Relaxed structures from a DFT study of Te on Ge's site at the 90° Shockley partial in Ge (Fd-3m)

They can include metastable forms and reference structures, such as a clean host or a free molecule. Learned potentials proposed many of the starting structures, and made any amorphous part.

The defect in the dipole's cell (Ge575Te), relaxed in r2SCAN:
576
Lattice="19.6782 -19.7375 0.0104 21.9969 19.7375 -0.0297 0 0 16.0607" pbc="T T T"
Ge 20.507 -16.859 0.031
Ge 22.787 -16.024 0.022
Ge 15.737 -13.569 0.026
Ge 22.692 -13.569 0.014
Ge 18.055 -12.739 0.024
Ge 24.969 -12.709 0.007
Ge 11.012 -10.304 0.025
Ge 18.021 -10.271 0.014
Ge 24.931 -10.272 0
Ge 20.343 -9.452 0.009
Ge 20.371 -6.989 0.005
Ge 29.525 -6.272 -0.001
Ge 15.731 -6.16 0.003
Ge 22.695 -6.166 -0.003
Ge 8.613 -6.146 0.014
Ge 8.53 -3.669 0.004
Ge 15.832 -3.69 0.001
Ge 22.798 -3.704 -0.006
Ge 36.289 -3.743 0.04
Ge 3.829 -2.878 0.03
Ge 18.204 -2.878 -0.003
Ge 18.521 -0.425 0.004
Ge 38.243 -0.424 0.027
Ge 35.525 2.807 0.023
Ge 7.678 2.916 -0.001
Ge 21.152 2.872 -0.006
Ge 14.361 3.021 0.014
Ge 30.622 3.565 0.023
Ge 23.5 3.702 -0.009
Ge 37.825 3.702 0.015
Ge 16.662 3.769 -0.002
Ge 30.662 6.077 0.004
Ge 16.723 6.205 0
Ge 23.611 6.164 -0.007
Ge 33.012 6.924 0.006
Ge 19.026 7.014 -0.006
Ge 25.953 6.972 -0.005
Ge 25.983 9.443 -0.003
Ge 19.045 9.463 0
Ge 14.456 10.262 0.011
Ge 21.35 10.288 -0.007
Ge 28.317 10.257 0.009
Ge 14.427 12.696 0.04
Ge 21.312 12.745 -0.002
Ge 28.291 12.737 0
Ge 16.702 13.549 0.004
Ge 23.619 13.566 -0.005
Ge 23.522 16.026 0
Ge 18.875 16.853 0.01
Ge 31.8 -3.263 0.067
Ge 3.505 -0.414 0.095
Ge 35.888 0.348 0.123
Ge 1.142 0.415 0.053
Ge 7.956 0.448 0.079
Te 32.228 -0.701 0.326
Ge 13.924 0.644 0.273
Ge 11.607 0.65 1.308
Ge 11.046 3.003 1.842
Ge 12.198 -6.084 1.947
Ge 12.233 -3.579 1.878
Ge 28.784 -0.463 1.941
Ge 24.343 0.404 1.925
Ge 8.719 7.065 1.935
Ge 17.051 -16.856 2.044
Ge 19.344 -16.016 2.039
Ge 19.239 -13.558 2.028
Ge 26.127 -13.529 2
Ge 14.517 -12.794 2.035
Ge 21.54 -12.734 2.02
Ge 14.506 -10.298 2.018
Ge 21.501 -10.276 2.013
Ge 28.376 -10.251 1.976
Ge 16.844 -9.462 2.025
Ge 30.692 -9.495 1.994
Ge 9.841 -9.44 2.03
Ge 23.803 -9.444 2.01
Ge 30.681 -7.076 1.998
Ge 16.874 -6.983 2.023
Ge 23.825 -6.992 2.006
Ge 9.844 -6.929 2.017
Ge 19.219 -6.169 2.015
Ge 26.134 -6.178 1.994
Ge 5.034 -3.688 2.042
Ge 19.324 -3.702 2.015
Ge 26.219 -3.723 1.993
Ge 21.672 -2.875 2
Ge 28.534 -2.931 2.025
Ge 7.357 -2.827 2.049
Ge 14.677 -2.816 1.986
Ge 35.197 -2.832 2.038
Ge 21.966 -0.42 1.981
Ge 17.489 0.426 2.031
Ge 39.379 0.416 2.02
Ge 4.269 2.885 2.023
Ge 17.719 2.883 2.009
Ge 24.659 2.858 1.984
Ge 34.236 3.515 2.044
Ge 27.056 3.639 1.978
Ge 20.04 3.71 2.003
Ge 6.514 3.766 1.984
Ge 13.275 3.9 1.994
Ge 34.176 6.04 2.016
Ge 27.132 6.123 1.989
Ge 20.145 6.168 2.001
Ge 13.301 6.305 2.005
Ge 29.496 6.912 2.027
Ge 15.61 7.041 2.006
Ge 22.466 6.998 1.998
Ge 29.511 9.421 2.012
Ge 15.611 9.469 2.014
Ge 22.499 9.46 2.002
Ge 17.902 10.293 2.005
Ge 24.821 10.282 2.001
Ge 17.86 12.739 2.009
Ge 24.794 12.749 2.005
Ge 20.149 13.566 2.006
Ge 27.116 13.58 2.007
Ge 20.048 16.017 2.009
Ge 22.33 16.851 2.005
Ge 22.026 19.314 2.015
Ge 32.964 -6.254 2.078
Ge 32.98 -3.817 2.135
Ge 15.177 -0.385 2.081
Ge 4.678 0.434 2.102
Ge 31.772 2.78 2.09
Ge 7.091 -0.356 2.204
Ge 34.637 -0.407 2.151
Ge 31.047 0.407 2.484
Ge 11.743 -0.357 3.61
Ge 11.13 -2.765 3.912
Ge 27.657 0.368 3.93
Ge 9.891 3.854 3.863
Ge 9.877 6.277 3.919
Ge 20.518 -16.852 4.047
Ge 22.796 -16.012 4.041
Ge 15.753 -13.568 4.037
Ge 22.694 -13.561 4.029
Ge 18.066 -12.737 4.035
Ge 24.981 -12.731 4.018
Ge 11.009 -10.305 4.034
Ge 18.029 -10.275 4.027
Ge 24.938 -10.287 4.013
Ge 20.348 -9.455 4.021
Ge 27.23 -9.47 3.992
Ge 13.337 -9.43 4.016
Ge 20.374 -6.996 4.017
Ge 27.228 -7.044 4
Ge 13.35 -6.925 3.99
Ge 29.538 -6.315 4.001
Ge 22.692 -6.167 4.012
Ge 8.683 -6.057 4.035
Ge 15.712 -6.13 4.028
Ge 29.561 -3.911 4.011
Ge 22.791 -3.711 4.005
Ge 36.314 -3.738 4.02
Ge 15.786 -3.648 4.033
Ge 8.67 -3.535 4.029
Ge 3.801 -2.886 4.04
Ge 18.179 -2.863 4.024
Ge 25.111 -2.889 3.997
Ge 3.482 -0.421 4.049
Ge 25.341 -0.433 3.975
Ge 1.155 0.422 4.035
Ge 20.864 0.419 4.02
Ge 36.045 0.386 3.985
Ge 28.167 2.8 4.022
Ge 14.296 2.909 3.978
Ge 21.163 2.874 4.005
Ge 7.626 3.015 4.019
Ge 16.607 3.715 4.011
Ge 23.513 3.701 3.99
Ge 37.848 3.709 4.02
Ge 16.7 6.169 4.011
Ge 23.622 6.168 3.998
Ge 33.008 6.922 4.022
Ge 19.008 6.991 4.006
Ge 25.968 6.98 3.993
Ge 12.164 7.073 4.009
Ge 19.035 9.444 4.007
Ge 12.156 9.492 4.012
Ge 26.002 9.46 4.001
Ge 14.466 10.258 4.026
Ge 21.339 10.276 4.01
Ge 28.342 10.292 4.009
Ge 21.304 12.733 4.012
Ge 28.338 12.79 4.007
Ge 16.719 13.555 4.021
Ge 23.607 13.557 4.011
Ge 23.504 16.015 4.012
Ge 18.906 16.852 4.024
Ge 18.494 -0.409 4.077
Ge 38.362 -0.42 4.07
Ge 14.037 0.447 4.061
Ge 35.556 2.818 4.052
Ge 30.623 3.557 4.129
Ge 30.654 6.072 4.067
Ge 14.452 12.683 4.052
Ge 31.79 -3.014 4.151
Ge 8.056 0.627 4.307
Ge 31.269 -0.672 4.739
Ge 10.365 0.64 5.347
Ge 28.924 -0.649 5.742
Ge 10.927 2.982 5.871
Ge 19.238 -13.561 6.047
Ge 26.127 -13.512 6.04
Ge 14.564 -12.736 6.039
Ge 21.539 -12.738 6.04
Ge 14.53 -10.26 6.022
Ge 21.496 -10.282 6.032
Ge 28.388 -10.259 5.994
Ge 23.798 -9.458 6.02
Ge 30.687 -9.46 6.027
Ge 9.838 -9.444 6.041
Ge 16.863 -9.444 6.031
Ge 16.888 -6.976 6.025
Ge 23.813 -7.01 6.019
Ge 30.685 -7.039 6.031
Ge 9.843 -6.938 6.039
Ge 19.229 -6.166 6.023
Ge 26.118 -6.207 6.007
Ge 12.191 -6.091 6.013
Ge 26.175 -3.771 6.006
Ge 5.017 -3.71 6.037
Ge 19.334 -3.705 6.019
Ge 12.219 -3.588 5.987
Ge 28.477 -3.024 5.989
Ge 21.679 -2.873 6.013
Ge 35.192 -2.901 6.031
Ge 7.319 -2.824 6.026
Ge 21.967 -0.42 6.02
Ge 34.994 -0.424 5.998
Ge 24.294 0.426 5.992
Ge 4.276 2.898 6.039
Ge 17.705 2.875 6.021
Ge 24.631 2.877 6.008
Ge 13.236 3.744 5.995
Ge 20.036 3.703 6.01
Ge 27.007 3.686 6.003
Ge 34.339 3.679 6.047
Ge 6.525 3.791 6.048
Ge 34.24 6.149 6.03
Ge 13.271 6.189 6
Ge 20.143 6.165 6.013
Ge 27.111 6.156 6.01
Ge 8.736 7.046 5.953
Ge 15.576 6.995 6.018
Ge 22.468 6.987 6.008
Ge 29.467 6.959 6.038
Ge 15.596 9.436 6.029
Ge 22.498 9.45 6.013
Ge 29.499 9.449 6.023
Ge 17.895 10.261 6.015
Ge 24.821 10.267 6.012
Ge 17.867 12.706 6.014
Ge 24.789 12.734 6.014
Ge 20.153 13.556 6.024
Ge 27.107 13.562 6.014
Ge 20.062 16.01 6.024
Ge 22.347 16.852 6.028
Ge 17.05 -16.856 6.066
Ge 19.345 -16.02 6.06
Ge 32.983 -6.258 6.067
Ge 32.973 -3.834 6.107
Ge 14.63 -2.814 6.066
Ge 6.809 -0.385 6.135
Ge 4.507 0.43 6.084
Ge 17.318 0.431 6.089
Ge 39.477 0.432 6.05
Ge 32.016 2.8 6.12
Ge 22.123 19.325 6.055
Ge 14.893 -0.346 6.2
Ge 32.696 0.399 6.385
Ge 10.231 -0.39 7.625
Ge 27.895 0.348 7.804
Ge 10.852 -2.803 7.92
Ge 25.485 -0.431 7.932
Ge 9.893 3.84 7.912
Ge 22.704 -13.557 8.047
Ge 24.981 -12.693 8.039
Ge 18.023 -10.268 8.045
Ge 24.95 -10.251 8.031
Ge 13.346 -9.452 8.03
Ge 20.344 -9.45 8.039
Ge 27.251 -9.435 8.002
Ge 13.376 -6.964 8.005
Ge 20.37 -6.988 8.036
Ge 27.268 -6.995 8.013
Ge 15.729 -6.158 8.034
Ge 22.693 -6.164 8.027
Ge 29.575 -6.195 8.031
Ge 8.612 -6.144 8.044
Ge 36.329 -3.788 8.016
Ge 8.529 -3.668 8.035
Ge 15.829 -3.688 8.032
Ge 22.794 -3.703 8.023
Ge 29.612 -3.75 8.03
Ge 18.2 -2.877 8.027
Ge 25.123 -2.878 8.007
Ge 18.517 -0.424 8.034
Ge 38.366 -0.429 8.034
Ge 20.849 0.422 8.011
Ge 36.055 0.378 8.011
Ge 28.205 2.811 7.966
Ge 7.677 2.915 8.03
Ge 21.149 2.875 8.023
Ge 14.361 3.02 8.043
Ge 30.623 3.589 8.037
Ge 23.497 3.705 8.018
Ge 37.841 3.71 8.047
Ge 16.663 3.767 8.026
Ge 30.652 6.092 8.029
Ge 16.723 6.204 8.026
Ge 23.608 6.167 8.022
Ge 9.868 6.261 7.962
Ge 33.002 6.941 8.027
Ge 12.167 7.035 8.002
Ge 19.027 7.013 8.023
Ge 25.951 6.975 8.022
Ge 25.981 9.445 8.025
Ge 12.162 9.455 8.005
Ge 19.046 9.462 8.027
Ge 14.461 10.253 8.038
Ge 21.352 10.283 8.024
Ge 28.315 10.262 8.033
Ge 21.318 12.739 8.03
Ge 28.289 12.74 8.027
Ge 16.723 13.515 8.018
Ge 23.623 13.562 8.028
Ge 23.527 16.021 8.033
Ge 18.904 16.838 8.031
Ge 20.525 -16.852 8.07
Ge 22.802 -16.014 8.059
Ge 15.743 -13.562 8.055
Ge 18.061 -12.735 8.054
Ge 11.008 -10.293 8.053
Ge 31.924 -2.982 8.138
Ge 3.834 -2.88 8.066
Ge 3.537 -0.413 8.149
Ge 1.192 0.424 8.119
Ge 7.953 0.446 8.112
Ge 35.54 2.819 8.059
Ge 14.438 12.684 8.063
Ge 13.926 0.643 8.303
Ge 32.506 -0.641 8.647
Ge 11.608 0.649 9.337
Ge 34.78 -0.627 9.818
Ge 12.233 -3.576 9.909
Ge 28.75 -0.447 9.925
Ge 11.047 3.001 9.872
Ge 26.129 -13.529 10.031
Ge 14.502 -10.297 10.047
Ge 21.503 -10.275 10.043
Ge 28.377 -10.253 10.005
Ge 30.691 -9.503 10.02
Ge 23.805 -9.441 10.039
Ge 30.682 -7.086 10.019
Ge 23.828 -6.99 10.033
Ge 9.844 -6.925 10.048
Ge 19.215 -6.17 10.044
Ge 26.136 -6.172 10.019
Ge 12.198 -6.081 9.977
Ge 19.318 -3.702 10.044
Ge 26.223 -3.719 10.014
Ge 35.222 -3.017 10.045
Ge 21.664 -2.874 10.027
Ge 28.534 -2.914 10.036
Ge 14.677 -2.815 10.018
Ge 21.957 -0.418 10.011
Ge 24.327 0.409 9.953
Ge 17.72 2.885 10.04
Ge 24.652 2.862 10.011
Ge 34.178 3.53 10.041
Ge 27.047 3.647 9.999
Ge 20.04 3.712 10.035
Ge 6.518 3.766 10.018
Ge 13.276 3.897 10.024
Ge 27.128 6.13 10.017
Ge 34.162 6.054 10.031
Ge 20.145 6.171 10.033
Ge 13.303 6.302 10.034
Ge 29.488 6.932 10.048
Ge 15.612 7.033 10.035
Ge 22.466 6.997 10.031
Ge 8.72 7.063 9.965
Ge 29.506 9.433 10.038
Ge 15.615 9.459 10.041
Ge 22.498 9.459 10.036
Ge 17.905 10.286 10.038
Ge 24.822 10.279 10.034
Ge 17.865 12.73 10.041
Ge 24.795 12.746 10.04
Ge 20.154 13.558 10.038
Ge 27.117 13.577 10.04
Ge 20.051 16.008 10.04
Ge 22.333 16.847 10.039
Ge 17.057 -16.854 10.075
Ge 19.35 -16.014 10.072
Ge 19.24 -13.557 10.059
Ge 14.508 -12.794 10.058
Ge 21.542 -12.732 10.051
Ge 16.84 -9.463 10.054
Ge 9.839 -9.433 10.06
Ge 16.872 -6.983 10.053
Ge 32.971 -6.297 10.104
Ge 32.964 -3.879 10.134
Ge 5.036 -3.692 10.077
Ge 7.358 -2.829 10.083
Ge 15.178 -0.384 10.113
Ge 17.491 0.427 10.064
Ge 39.386 0.42 10.062
Ge 31.704 2.77 10.109
Ge 4.275 2.884 10.06
Ge 22.035 19.311 10.062
Ge 7.101 -0.357 10.245
Ge 4.694 0.435 10.151
Ge 31.043 0.365 10.277
Ge 11.744 -0.356 11.641
Ge 11.131 -2.765 11.944
Ge 27.658 0.379 11.939
Ge 35.778 0.354 11.922
Ge 9.893 3.85 11.894
Ge 9.876 6.273 11.948
Ge 24.978 -12.734 12.048
Ge 24.935 -10.291 12.042
Ge 20.341 -9.462 12.05
Ge 27.227 -9.475 12.019
Ge 13.336 -9.428 12.045
Ge 20.37 -7 12.045
Ge 27.222 -7.049 12.024
Ge 13.35 -6.923 12.02
Ge 29.532 -6.325 12.018
Ge 22.688 -6.169 12.038
Ge 29.553 -3.923 12.015
Ge 22.786 -3.711 12.028
Ge 25.104 -2.886 12.013
Ge 25.341 -0.428 11.996
Ge 38.192 -0.436 12.011
Ge 28.152 2.813 12.045
Ge 35.493 2.827 12.026
Ge 14.297 2.91 12.01
Ge 21.164 2.874 12.038
Ge 16.608 3.715 12.043
Ge 23.514 3.7 12.024
Ge 37.816 3.686 12.038
Ge 16.7 6.169 12.044
Ge 23.622 6.168 12.032
Ge 33.001 6.928 12.045
Ge 19.008 6.993 12.041
Ge 25.968 6.979 12.026
Ge 12.163 7.067 12.038
Ge 19.033 9.447 12.045
Ge 12.154 9.483 12.039
Ge 26.003 9.459 12.035
Ge 21.338 10.276 12.045
Ge 28.342 10.291 12.044
Ge 28.339 12.788 12.042
Ge 23.606 13.555 12.045
Ge 23.5 16.012 12.048
Ge 18.896 16.847 12.048
Ge 20.516 -16.855 12.08
Ge 22.795 -16.014 12.073
Ge 15.73 -13.583 12.061
Ge 22.691 -13.564 12.059
Ge 18.051 -12.751 12.062
Ge 11.008 -10.301 12.062
Ge 18.02 -10.285 12.056
Ge 8.684 -6.059 12.068
Ge 15.712 -6.13 12.059
Ge 36.321 -3.765 12.088
Ge 15.786 -3.648 12.064
Ge 8.672 -3.537 12.062
Ge 31.786 -3.034 12.128
Ge 3.799 -2.889 12.075
Ge 18.18 -2.862 12.055
Ge 3.475 -0.424 12.09
Ge 18.497 -0.408 12.112
Ge 1.141 0.419 12.083
Ge 14.038 0.447 12.092
Ge 20.869 0.419 12.056
Ge 7.63 3.012 12.051
Ge 30.585 3.604 12.126
Ge 30.64 6.1 12.087
Ge 14.468 10.233 12.056
Ge 14.453 12.651 12.076
Ge 21.301 12.734 12.05
Ge 16.716 13.529 12.06
Ge 8.066 0.626 12.343
Ge 31.178 -0.68 12.506
Ge 10.371 0.641 13.382
Ge 28.932 -0.654 13.734
Ge 10.93 2.983 13.904
Ge 28.38 -10.268 14.021
Ge 23.791 -9.464 14.048
Ge 23.806 -7.015 14.045
Ge 26.111 -6.212 14.031
Ge 12.192 -6.092 14.045
Ge 26.157 -3.772 14.022
Ge 19.337 -3.706 14.049
Ge 12.221 -3.588 14.018
Ge 28.459 -3.032 13.983
Ge 21.684 -2.874 14.043
Ge 24.317 0.422 14.029
Ge 32.6 0.457 14.037
Ge 24.634 2.874 14.042
Ge 13.238 3.746 14.027
Ge 20.037 3.702 14.043
Ge 27.008 3.684 14.037
Ge 13.271 6.191 14.032
Ge 20.143 6.164 14.046
Ge 27.113 6.154 14.045
Ge 8.733 7.039 13.982
Ge 22.468 6.986 14.042
Ge 22.498 9.449 14.047
Ge 24.822 10.265 14.045
Ge 24.789 12.733 14.047
Ge 27.108 13.559 14.047
Ge 17.015 -16.866 14.086
Ge 19.32 -16.033 14.083
Ge 19.223 -13.572 14.075
Ge 26.124 -13.516 14.069
Ge 14.558 -12.741 14.069
Ge 21.527 -12.747 14.068
Ge 14.528 -10.263 14.05
Ge 21.488 -10.29 14.061
Ge 30.681 -9.474 14.054
Ge 9.841 -9.449 14.075
Ge 16.861 -9.448 14.061
Ge 30.666 -7.056 14.051
Ge 16.889 -6.978 14.054
Ge 9.845 -6.942 14.071
Ge 32.972 -6.295 14.082
Ge 19.23 -6.168 14.052
Ge 32.954 -3.875 14.079
Ge 5.017 -3.712 14.068
Ge 35.161 -2.911 14.084
Ge 7.319 -2.825 14.057
Ge 14.632 -2.814 14.098
Ge 21.982 -0.421 14.055
Ge 34.919 -0.438 14.072
Ge 4.51 0.429 14.113
Ge 17.32 0.431 14.122
Ge 39.31 0.405 14.05
Ge 4.275 2.896 14.069
Ge 17.706 2.876 14.054
Ge 31.97 2.867 14.099
Ge 34.326 3.674 14.069
Ge 6.524 3.788 14.077
Ge 34.234 6.148 14.052
Ge 15.577 6.994 14.053
Ge 29.469 6.958 14.076
Ge 15.595 9.434 14.067
Ge 29.5 9.447 14.06
Ge 17.89 10.267 14.055
Ge 17.856 12.714 14.066
Ge 20.141 13.566 14.056
Ge 20.045 16.023 14.066
Ge 22.331 16.853 14.057
Ge 22.016 19.318 14.055
Ge 6.812 -0.386 14.166
Ge 14.894 -0.345 14.232
Ge 10.233 -0.39 15.657
Ge 27.955 0.334 15.85
Ge 9.893 3.841 15.943
Ge 27.229 -9.468 16.03
Ge 13.377 -6.968 16.035
Ge 27.224 -7.04 16.042
Ge 29.475 -3.848 16.042
Ge 25.131 -2.881 16.038
Ge 10.852 -2.804 15.951
Ge 25.52 -0.437 15.971
Ge 20.855 0.419 16.042
Ge 28.207 2.802 16.002
Ge 9.867 6.263 15.993
Ge 12.166 7.038 16.033
Ge 12.158 9.459 16.037
Ge 13.348 -9.457 16.062
